{"formula": "baddeleyite-type HfO2", "case": "Ta–Mg defect pair (Ta_Hf–Mg_Hf), charge -2, spin 1/2, about C1 symmetry, nucleus: O with 1 Ta at 2.02 Å and 2 Hf at 2.06 to 2.11 Å, 2.02 Å from the atom with the most spin", "xc": "HSE06", "¹⁷O hyperfine coupling (Axx + Ayy + Azz)/3 [MHz]": 3.50, "uniaxial hyperfine constant b of the oxygen-17 nucleus (A∥ = a + 2b) [MHz]": -3.26, "electric quadrupole interaction constant eQV_zz/h of O-17 [MHz]": -1.61, "electric field gradient asymmetry parameter": 0.89, "Voronoi spin population of the atom [electrons]": 0.036, "atomic p spin population ρp (PAW sphere) [electrons]": 0.003}
{"formula": "argutite (GeO2)", "case": "N–As defect pair (N_O–As_Ge), charge +1, spin 1/2, about Cs symmetry, nucleus: O with 1 As at 1.86 Å and 2 Ge at 1.93 Å, 2.63 Å from the atom with the most spin, mean of 2 alike", "xc": "HSE06", "¹⁷O hyperfine coupling (Axx + Ayy + Azz)/3 [MHz]": -6.77, "uniaxial hyperfine constant b of the oxygen-17 nucleus (A∥ = a + 2b) [MHz]": -4.58, "electric quadrupole interaction constant eQV_zz/h of O-17 [MHz]": 8.52, "electric field gradient asymmetry parameter": 0.53, "Voronoi spin population of the atom [electrons]": 0.023, "spin-up minus spin-down s occupation in the atom's PAW sphere [electrons]": 0.001}
{"formula": "monoclinic ZrO2", "sg": "P21/c, no. 14", "case": "Si–Nb defect pair (Si_Zr–Nb_Zr), charge 0, spin 1/2, about C1 symmetry, nucleus: O with 1 Si at 1.68 Å, 2 Zr at 2.36 to 2.82 Å and 1 Nb at 2.51 Å, 2.51 Å from the atom with the most spin", "xc": "HSE06", "¹⁷O hyperfine coupling (Axx + Ayy + Azz)/3 [MHz]": -2.80, "uniaxial hyperfine constant b of the oxygen-17 nucleus (A∥ = a + 2b) [MHz]": -1.49, "electric quadrupole interaction constant eQV_zz/h of O-17 [MHz]": -5.26, "electric field gradient asymmetry parameter": 0.11, "Voronoi spin population of the atom [electrons]": 0.014, "atomic p spin population ρp (PAW sphere) [electrons]": 0.001}
{"formula": "MgO", "sg": "Fm-3m", "case": "B on Mg's site next to interstitial H, charge +1, spin 1/2, about Cs symmetry, nucleus: O with 1 B at 1.51 Å and 5 Mg at 2.10 to 2.38 Å, 1.51 Å from the atom with the most spin, mean of 2 alike", "xc": "HSE06", "remark": "this charge is never the stable one", "¹⁷O hyperfine coupling (Axx + Ayy + Azz)/3 [MHz]": -42.1, "uniaxial hyperfine constant b of the oxygen-17 nucleus (A∥ = a + 2b) [MHz]": -9.38, "electric quadrupole interaction constant eQV_zz/h of O-17 [MHz]": -4.38, "electric field gradient asymmetry parameter": 0.14, "Voronoi spin population of the atom [electrons]": 0.055, "spin-up minus spin-down s occupation in the atom's PAW sphere [electrons]": 0.005}
{"formula": "zircon-type HfSiO4", "case": "vacancy–Si defect pair (V_O–Si_Hf), charge +1, spin 1/2, about Cs symmetry, nucleus: O with 2 Si at 1.65 to 1.98 Å and 1 Hf at 2.25 Å, 3.98 Å from the atom with the most spin", "xc": "DD-PBE0 on HSE06 geometries", "remark": "this charge is never the stable one", "¹⁷O hyperfine coupling (Axx + Ayy + Azz)/3 [MHz]": -6.33, "uniaxial hyperfine constant b of the oxygen-17 nucleus (A∥ = a + 2b) [MHz]": -1.01, "electric quadrupole interaction constant eQV_zz/h of O-17 [MHz]": 5.19, "Voronoi spin population of the atom [electrons]": 0.022}
{"formula": "rutile SnO2", "sg": "P42/mnm, no. 136", "case": "Co atom occupying a Sn lattice site (Co_Sn), charge -1, spin 2, about D2h symmetry, nucleus: O with 3 Sn at 2.06 to 2.07 Å, 4.65 Å from the atom with the most spin, mean of 2 alike", "xc": "HSE06", "¹⁷O hyperfine coupling (Axx + Ayy + Azz)/3 [MHz]": -1.55, "uniaxial hyperfine constant b of the oxygen-17 nucleus (A∥ = a + 2b) [MHz]": -0.40, "electric quadrupole interaction constant eQV_zz/h of O-17 [MHz]": 6.60, "electric field gradient asymmetry parameter": 0.19, "Voronoi spin population of the atom [electrons]": 0.008, "spin-up minus spin-down s occupation in the atom's PAW sphere [electrons]": 0.001}
{"formula": "alpha-Al2O3", "sg": "R-3c", "case": "interstitial Co, charge +1, spin 1, about S6 symmetry, nucleus: O with 4 Al at 1.88 to 2.03 Å and 1 Co at 2.05 Å, 2.05 Å from the atom with the most spin, mean of 6 alike", "xc": "HSE06", "¹⁷O hyperfine coupling (Axx + Ayy + Azz)/3 [MHz]": -19.0, "uniaxial hyperfine constant b of the oxygen-17 nucleus (A∥ = a + 2b) [MHz]": -3.94, "electric quadrupole interaction constant eQV_zz/h of O-17 [MHz]": 1.74, "electric field gradient asymmetry parameter": 0.28, "Voronoi spin population of the atom [electrons]": 0.029, "spin-up minus spin-down s occupation in the atom's PAW sphere [electrons]": 0.004}
{"formula": "ordered Hf0.5Zr0.5O2", "sg": "Pc, no. 7", "case": "Ti–C defect pair (Ti_Hf–C_O), polar orthorhombic phase, Hf and Zr in alternate (001) planes, charge +1, spin 1/2, on the O site with 2 Hf and 1 Zr at a mean 2.11 Å, about C1 symmetry, nucleus: O with 2 Hf at 2.12 to 2.24 Å and 2 Zr at 2.15 to 2.24 Å, 4.75 Å from the atom with the most spin", "xc": "HSE06", "remark": "this charge is never the stable one", "¹⁷O hyperfine coupling (Axx + Ayy + Azz)/3 [MHz]": -7.60, "uniaxial hyperfine constant b of the oxygen-17 nucleus (A∥ = a + 2b) [MHz]": -1.36, "electric quadrupole interaction constant eQV_zz/h of O-17 [MHz]": -1.46, "electric field gradient asymmetry parameter": 0.13, "Voronoi spin population of the atom [electrons]": 0.009, "spin-up minus spin-down s occupation in the atom's PAW sphere [electrons]": 0.001}
{"formula": "rutile (TiO2)", "case": "Tc atom occupying a Ti lattice site (Tc_Ti), charge +1, spin 1, about C2 symmetry, nucleus: O with 1 Tc at 1.85 Å and 2 Ti at 2.08 Å, 1.85 Å from the atom with the most spin", "xc": "DD-PBE0 on HSE06 geometries", "¹⁷O hyperfine coupling (Axx + Ayy + Azz)/3 [MHz]": 0.62, "uniaxial hyperfine constant b of the oxygen-17 nucleus (A∥ = a + 2b) [MHz]": -7.01, "electric quadrupole interaction constant eQV_zz/h of O-17 [MHz]": 2.39, "Voronoi spin population of the atom [electrons]": 0.065}
{"formula": "beta-Ga2O3", "case": "Bi atom occupying a Ga lattice site (Bi_Ga), charge +1, spin 1/2, on the Ga site with 6 O at a mean 2.00 Å, about Cs symmetry, nucleus: O with 3 Ga at 1.89 to 2.13 Å and 1 Bi at 2.20 Å, 2.2 Å from the atom with the most spin", "xc": "r2SCAN on HSE06 geometries", "remark": "in a test radical the isotropic part was over 25% off the all-electron value", "¹⁷O hyperfine coupling (Axx + Ayy + Azz)/3 [MHz]": -48.1, "uniaxial hyperfine constant b of the oxygen-17 nucleus (A∥ = a + 2b) [MHz]": -17.0}